First-principles data

At the DFT-r2SCAN level, a La dopant on an Al site complexed with an Y dopant on an Al site in alpha-aluminum(III) oxide (R3̄c, #167) (net charge 0 e) (remark: such values missed their lab check, which had only other elements) shows an initial-state Al 2p binding-energy shift from the perfect crystal (one atom 4.2 Å from the defect's centre) of -0.14 eV.
At the DFT-r2SCAN level, Zn on Al's site next to a vacancy of N in wurtzite AlN (P63mc) (charge +2) (remark: such values missed their lab check, which had only other elements) shows an initial-state Al 2p binding-energy shift from the perfect crystal (mean over 2 atoms 2.9 Å from the defect's centre) of 1.75 eV, an initial-state Al 2p binding-energy shift from the perfect crystal (one atom 3.1 Å from the defect's centre) of 1.38 eV, an initial-state Al 2p binding-energy shift from the perfect crystal (one atom 3.2 Å from the defect's centre) of 0.52 eV, an initial-state Al 2p binding-energy shift from the perfect crystal (mean over 2 atoms 3.6 Å from the defect's centre) of 0.53 eV and an initial-state Al 2p binding-energy shift from the perfect crystal (mean over 2 atoms 3.8 Å from the defect's centre) of 0.52 eV.